Computed values

At the LDA level, substitutional bismuth on the germanium site (Bi_Ge) in GeSi11 in P3m1 (substituted fraction x = 1/4) shows a unit cell dimension a of 3.845 Å, a unit-cell parameter c of 18.97 Å, a mean distance between the dopant and its 4 nearest neighbours of 2.603 Å and a change in average atomic volume of 1.282 %.
According to HSE06@PBE, the elpasolite-type Cs2AgInF6 (110) surface (12.7 Å slab) has a calculated band gap of 4.14 eV.
At the PBEsol level, a neutral silicon-site vacancy (V_Si) (next to 5 Pd and 4 Pt) in PtPdSi in Amm2 (36-atom supercell) shows an average outward relaxation of the first-neighbor shell around the defect of -0.049 Å and a maximum displacement of a host atom from its unrelaxed position of 0.377 Å.
According to LDA, RuNiCu3 in I4mm (remark: doubtful: it includes the strain energy of another functional's geometry) has an E_form of 0.20 eV per atom.
At the r2SCAN level, the NbPt2Al3 (110) surface in Pmc21 (11.2 Å slab) (remark: doubtful: it includes the strain energy of another functional's geometry) shows a surface energy of 1.91 J/m^2.
At the r2SCAN+D3(BJ) level, substitutional selenium on the fluorine site (Se_F) (next to 3 F, 1 Lu, 3 O and 3 Y) in LuYO2F2 in R3m (substituted fraction x = 1/8) shows a total spin magnetic moment of the cell of 1 μB and a maximum local spin moment of 0.522 μB.
At the PW91 level, the (010) surface of CrB-type YGe in Cmcm (10.8 Å film) shows a calculated band gap of 0.00 eV. Measurements on bulk YGe (Cmcm) find a band gap of 0 eV (metallic, no gap).
At the PBE+D3(BJ) level, a 2D form of TaSe2 in P63/mmc (3 ML) shows a DOS near EF (about ±0.2 eV) of 0.802 states/eV per atom.
At the HSE06 level, the Cs2Ga2Br3Cl3 (110) surface in Fmm2 (15.0 Å slab) shows a calculated band gap of 1.66 eV.
At the r2SCAN level, a neutral oxygen-site vacancy (V_O) in Hf6O in P-31c (42-atom supercell) shows a DOS near EF (about ±0.4 eV) of 0.562 states/eV per atom.
At the vdW-DF-C09 level, a 2D form of CdI2-type PtSe2 (1-layer) shows a calculated lowest direct bandgap of 1.501 eV.
According to LDA, W2HfSnS8 in Pmm2 has a mean atomic volume of 19.1 A^3/atom.